DFT results

When the etch reaction Cu(s) + 2 Hacac(g) → Cu(acac)2(g) + H2(g) of bulk Cu (space group Fm-3m) is calculated with r²SCAN+rVV10, the overall reaction energy per atom removed is 1.04 eV.

When the aqueous cleavage of the Si-H bond of Si(SiH3)3-H (a cluster model of silicon) by acid hydrolysis with H3O⁺ (3 further explicit waters, etchant at 1 mol/L, direct path with no adduct) is calculated with ωB97M-V/SMD//B3LYP-D4 (remark: this method missed its lab check; probably too high, as the hydronium must stay beside the bond), the ΔG‡ component at 25 °C from the electronic energy in vacuum is 71.7 kJ/mol, the continuum solvation component of the Gibbs free energy barrier at 25 °C is 21.7 kJ/mol, the ΔZPE term of the free-energy barrier ΔG‡ at 25 °C is -6.3 kJ/mol, the thermal enthalpy contribution to ΔG‡ at 25 °C is 1.4 kJ/mol and the entropic contribution (−TΔS‡) to the Gibbs free energy of activation at 25 °C is 48.7 kJ/mol.

When the reaction Ni(cyclo[C(CHCH3)CHCHCHCH])* → Ni* + cyclo[C(CHCH3)CHCHCHCH]* on Ni-terminated δ-Ni2Si(100) (axes b < a < c) is calculated with harmonic transition-state theory on RPBE//rev-vdW-DF2, the log10 of the forward rate coefficient in s⁻¹ at 200 °C is 3.8, the log10 of the forward rate coefficient in s⁻¹ at 300 °C is 5.4, the log10 of the forward rate coefficient in s⁻¹ at 400 °C is 6.6 and the log10 of the reverse rate constant in s⁻¹ at 300 °C, per site at unit coverages is 9.1.

We ran r²SCAN ΔSCF on r²SCAN+rVV10 geometries on an F atom (in FN; bonded to N; accepting an H bond from O) of reacted NF3 (split into FNO (with O from the slab, with no bond to the surface) and 2 × F (on Si)) on a-SiO2 (4.1 OH/nm²) (coverage 0.69 per nm²) (remark: not checked against measurements; one small patch, and a learned potential made the glass; the surface is metastable, as it has a lower form; other products may be lower; less sure, as electrons probably drifted into a level that the hole pulls down) and found that its F 1s CLS vs. N-bonded F in gas-phase NF3 is -4.08 eV and its final-state relaxation contribution to the F 1s chemical shift from fluorine bonded to nitrogen in the free NF3 molecule is -1.84 eV.

We ran optB88-vdW//rev-vdW-DF2 on tetragonal Al3Ta(100) (space group I4/mmm) (axes: 3.8 × 3.8 × 8.6 Å) (remark: not checked against measurements) and found that its work function Φ is 4.53 eV. Experiment gives Al3Ta (phase not stated) a work function of 3 eV (1500 K, approximate).

We ran HSE06 on an added B atom (bonded to 2 Si at 1.94 to 1.97 Å and 1 Ge at 2.07 Å; 1.1 Å into the Si0.5Ge0.5 from the interface) at a Si dangling bond (backed by two Si and one Ge, a centre of the Pb family) with B in place of the Si (charge -1; spin moment 1 μB; 1.1 Å into the Si0.5Ge0.5 from the interface) in a stack of SiO2 on the (001) surface of Si0.5Ge0.5 constrained in plane to the silicon lattice (remark: one small model of the interface; the alloy is an ordered stand-in) and found that its ground-state intrinsic atomic orbital charge q_IAO of B is -0.78 e.

We ran r2SCAN on a Ga atom (neighbours O at 1.83, 1.94, 1.95, 1.98 and 2.01 Å; nearest metal Zn at 3.07 Å) in amorphous In-Ga-Zn oxide (In:Ga:Zn = 4:2:3) (defect-free, quenched sample 5) (remark: not checked against measurements; a learned potential made the glass) and found that its Ga 1s XPS binding energy shift (initial-state approximation) referenced to the mean of all Ga sites in the defect-free film is 0.31 eV.

When the gas-phase dissociative ionization e⁻ + PH(tBu) → P(tBu)⁺ (rearranged) + H + 2 e⁻ is calculated with ωB97M-V//ωB97X-D3(BJ) (remark: not checked against measurements), the reaction threshold energy from thermochemistry at 0 K is 10.25 eV.

When gaseous CrCl3⁻ (quintet, anion of: chromium trichloride) is calculated with ωB97X-D3(BJ), the ZPVE is 0.081 eV.

When the reaction BN* → B* + N* on Si-terminated NiSi2(111) is calculated with rev-vdW-DF2 (remark: not checked against measurements), the reaction energy E_rxn, non-interacting separate adsorbates is 2.01 eV.

When a surface Al atom (bonded to 3 N, and to C of the adsorbate; 0.1 Å below the adsorbate-free surface's top heavy atom) beside intact adsorbed MgCp2 on pristine AlN(10-10) (coverage 1.08 per nm²) is calculated with r²SCAN+rVV10 (remark: partly dissociated, with a bond stretched by over 18%), the smallest bond length d(Al–N) is 1.83 Å, the Al-N bond length (max) is 1.85 Å and the bond length between surface Al and adsorbate C is 2.35 Å.

We ran PBEsol (partly with r²SCAN force constants) + T-matrix and Boltzmann transport on Cl(As) in c-BAs (neutral, 2 unpaired electrons, 1e20 defects/cm³) (remark: the same calculation in r2SCAN missed its lab check; leaves out scattering by the defect's spin or reorientation; from a small supercell, whose images affect the defect strongly) and found that its ⟨τph-def⁻¹⟩ at 1.5 THz is 0.80 ns⁻¹, its ⟨τph-def⁻¹⟩ at 2 THz is 2.7 ns⁻¹, its ⟨τph-def⁻¹⟩ at 3 THz is 57 ns⁻¹, its ⟨τph-def⁻¹⟩ at 4 THz is 73 ns⁻¹, its ⟨τph-def⁻¹⟩ at 6 THz is 57 ns⁻¹ and its ⟨τph-def⁻¹⟩ at 8 THz is 50 ns⁻¹.

We ran HISS on a Ga vacancy with added H near the interface of amorphous HfO2 on amorphous InGa3Zn2O8 (3.0 Å into the amorphous InGa3Zn2O8 from interface 1) (remark: one site in one model; a metastable level in HSE06; the passivant doesn't stay bonded at the defect; the defect moves or rebonds away from this site; includes a wider rearrangement of the stack; its depth differs with its charge; the same calculation in HSE06 missed its lab check) and found that its (+2/+1) charge transition level above the VBM of amorphous InGa3Zn2O8 is 1.39 eV.

When CoSi2 (space group Fm-3m) (fluorite-type structure, in tension along [100], other stresses relaxed) is calculated with r2SCAN (remark: run without spin, though a magnetic state lies lower at the highest stress; past the first instability in r2SCAN), the transverse strain ε_[010] under an applied tensile strain of 60% is -10.1 %, the transverse strain ε_[010] under an applied tensile strain of 62.5% is -10.2 % and the transverse strain ε_[010] under an applied tensile strain of 65% is -10.4 %.

We ran LAK on r²SCAN geometries on a Zn atom (bonded to 4 O and 1 H; to 4 O without the defect; 2.24 Å from the defect) at interstitial H (charge -1; as H on metal; nearest metals Zn at 1.6 Å, Ga at 2.0 Å, Zn at 2.2 Å, Zn at 2.8 Å and Ga at 2.9 Å) in amorphous InGaZnO4 (cooled at 3 K/ps) (remark: such values missed their lab check; a learned potential made the glass; usually not the lowest form at this charge) and found that its zinc-67 quadrupolar coupling C_Q is 33.3 MHz.

When the reaction HfCl4 → HfCl3* + Cl* at a full inhibitor layer of methanesulfonic acid (bound by MeSO3H → CH3SO3* + ½ H2; 5.7 per nm²) on bare Ru(0001) (1.57 nm² cell, gas at 10 Pa) is calculated with transition-state theory on r²SCAN+rVV10 (remark: not checked against measurements; from a constrained structure, not a true saddle; includes a rearrangement of the surface; the inhibitors move aside, over an unknown barrier; the top may be a constrained point on the way into the layer; with estimated vibrations), the base-10 logarithm of the Arrhenius A factor for reaction from the adsorbed precursor state in s⁻¹ at 250 °C is 13.5 and the log10 of the first-order rate constant for reaction of the adsorbed species, in s⁻¹, at 250 °C is -2.1.

We ran RPBE ΔSCF on r²SCAN+rVV10 geometries on a Hf atom (bonded to 12 C) of gaseous bis(cyclopentadienyl)dimethylhafnium (HfCp2Me2) (isolated molecule) (remark: its lab check passed, but lacked some of these elements; its calibration, in a metal, may not carry over; less sure for a transition metal in a compound) and found that its Hf 4f7/2 XPS binding energy on the vacuum scale with single-line experimental calibration is 20.78 eV.

We ran PBEsol on Sn(C) in 4H-SiC (4H polytype, hexagonal (h) C site, charge +2) (remark: rough, as its electronic state depends on the k-points; the force constants are rough; sensitive to a small gap between the defect's levels) and found that its smallest eigenvalue of the on-site force-constant matrix of Sn is 11.6 eV/Å², its on-site IFC of Sn (intermediate axis) is 21.5 eV/Å² and its on-site force constant of Sn along the stiffest direction is 24.0 eV/Å².

We ran transition-state theory on r²SCAN+rVV10 on isopropoxodimethylaluminium adsorbed on a full inhibitor layer of acetic acid (bound by AcOH → C2H3O2* + ½ H2; 7.4 per nm²), less one molecule per cell, on W (110), bare (1.48 nm² cell, gas at 10 Pa) (remark: not checked against measurements; a better pose may have been missed; the adsorbed precursor has a lower state, perhaps behind a barrier; with estimated vibrations) and found that its log₁₀ of the equilibrium fractional surface coverage of the undissociated molecule at 250 °C, reactions excluded is -10.0.

We ran RPBE//rev-vdW-DF2 on orthorhombic PtSi(110) (space group Pnma) (outer planes as cut: Si/Pt/Pt/Si at depths of 0.0/0.5/0.6/1.1 Å, axes: 5.7 × 3.6 × 6.0 Å) (remark: not checked against measurements) and found that its work function Φ is 4.78 eV. Measurements on PtSi (Pnma) find a work function of 5.4 eV (approximate mid-value of reported values).

When an O atom (bonded to 4 Zn; 3.63 Å from the defect) at interstitial H (charge -1; as a hydroxyl; nearest metals Zn at 2.4 Å, Zn at 2.5 Å, Zn at 2.5 Å, Zn at 2.6 Å and Zn at 2.7 Å) in a-In-Zn-O (cation ratio In:Zn = 1:5) is calculated with LAK on r²SCAN geometries (remark: such values missed their lab check; a learned potential made the glass; metals trap two of the electrons, and in HSE06 such forms are almost never as stable as charge +1; includes a lasting rearrangement of the glass), the NQCC C_Q for ¹⁷O is 1.45 MHz.

We ran RPBE//rev-vdW-DF2 on the reaction Al(hfac)* → Al* + hfac* on Rh(211) (hfac: hexafluoroacetylacetonate) (remark: a much lower path may exist) and found that its forward activation barrier from the adsorbed reactant is 1.63 eV.

We ran transition-state theory with Eckart tunneling on PW6B95-D3(BJ)//ωB97X-D3(BJ) on the gas-phase silylation Si(OCH3)4 + SiH4 → CH3OSi(OCH3)(SiH3)OCH3 + CH3OH (remark: not checked against measurements) and found that its log₁₀ of the second-order rate constant (cm³ molecule⁻¹ s⁻¹) in the infinite-pressure limit at 100 °C is -48.7, its log₁₀ of the second-order rate constant (cm³ molecule⁻¹ s⁻¹) in the infinite-pressure limit at 200 °C is -41.1, its log₁₀ of the second-order rate constant (cm³ molecule⁻¹ s⁻¹) in the infinite-pressure limit at 300 °C is -36.1 and its log₁₀ of the second-order rate constant (cm³ molecule⁻¹ s⁻¹) in the infinite-pressure limit at 400 °C is -32.6.

We ran B2GP-PLYP-D3(BJ)//ωB97X-D3(BJ) on the gas-phase dissociative electron attachment e⁻ + MnI(CO)2 → Mn(CO)2⁻ + I (remark: not checked against measurements; spin-contaminated; a ground state's spin is unsure) and found that its reaction threshold energy from thermochemistry at 0 K is 2.45 eV.

When the gas-phase dissociation InMe3(NCMe) → InMe2(NCMe) + CH3 (NCMe: acetonitrile) is calculated with PBE0-D3(BJ)//ωB97X-D3(BJ) (remark: not checked against measurements), the bond dissociation energy (BDE) at 0 K is 2.70 eV.

We ran r2SCAN on a nearest-neighbor V(O)–C(N) pair in orthorhombic Si2N2O (space group Cmc21) (charge -1) and found that its atoms-in-molecules (AIM) charge of one nitrogen atom 3.0 Å from the defect's center is -2.31 e, its atoms-in-molecules (AIM) charge of one nitrogen atom 3.2 Å from the defect's center is -2.31 e, its atoms-in-molecules (AIM) charge of one nitrogen atom 3.4 Å from the defect's center is -2.31 e, its average Bader charge of 2 N atoms 3.5 Å from the defect center is -2.30 e, its average Bader charge of 2 N atoms 3.8 Å from the defect center is -2.30 e and its atoms-in-molecules (AIM) charge of one oxygen atom 3.9 Å from the defect's center is -1.65 e.

We ran a collision-limit estimate on ωB97M(2)//PBE0-D3(BJ) on the gas-phase reaction W(NtBu)2Cl2 → W(NtBu)2Cl + Cl (remark: not checked against measurements) and found that its upper-limit estimate of log10(k∞ / s⁻¹) at T = 200 °C is -31.2, its upper-limit estimate of log10(k∞ / s⁻¹) at T = 300 °C is -22.7 and its upper-limit estimate of log10(k∞ / s⁻¹) at T = 400 °C is -16.6.

We ran PBE0-D3(BJ)/SMD//B3LYP-D4 with no outer waters on the aqueous conversion of [Ta(C7H3NO4)(OH)3(H2O)] (pentagonal bipyramidal, singlet, ligand bound by 2 carboxyl O and 1 ring N) to [TaO(C7H3NO4)(OH)(H2O)] (octahedral, singlet, ligand bound by 2 carboxyl O and 1 ring N) (balanced by liquid water; ligand, in any protonation state: dipicolinate) (remark: not checked against measurements) and found that its standard Gibbs free energy change at 25 °C is 17.4 kJ/mol.

When antiparallel bilayer SnS2 with eclipsed interfacial anions (AbC CbA stacking) (at +4% biaxial strain, sites lettered from the bottom, anions in capitals) is calculated with LDA (remark: not checked against measurements), the total energy minus that of the AbC AcB-stacked structure is 106.51 meV per unit cell and the interlayer distance between facing atomic planes is 3.683 Å.

When Si(nPr)Cl3 adsorbed on amorphous Si3N4 with 4.3 NH2 and 4.3 NH per nm² (coverage 0.86 per nm², intact) is calculated with r²SCAN+rVV10 (remark: one small patch, and a learned potential made the glass; the surface is metastable, as it has a lower form), the Bader charge on the adsorbate (net, positive for electron loss) is -0.01 e and the adsorption-induced vacuum level shift is 0.24 eV.

We ran HSE06 on r²SCAN geometries on an O atom (bonded to 2 In and 2 Ga at 1.87 to 2.30 Å) in amorphous 2:2:1 indium-gallium-zinc oxide (defect-free, quenched sample 5) (remark: such values missed their lab check; a learned potential made the glass) and found that its NQCC C_Q for ¹⁷O is -1.82 MHz.

We ran ωB97M-V//r²SCAN+rVV10 on the reaction [C4H10N]* + HfCp(NMe2)3 → NMe2* + [C4H10N]Hf(C5H5)(NMe2)2 (HfCp(NMe2)3 = (cyclopentadienyl)tris(dimethylamido)hafnium) at a full inhibitor layer of butylamine (bound by BuNH2 + OH* → C4H10N* + H2O; 4.2 per nm²), less one molecule per cell, on a-HfO2 (6.7 OH/nm²) (1.19 nm² cell) (remark: not checked against measurements; in the adsorbed product the ligand only bridges to the surface; one patch of a glass that a learned potential made) and found that its reaction energy before product desorption, relative to the separated reactants is -0.31 eV.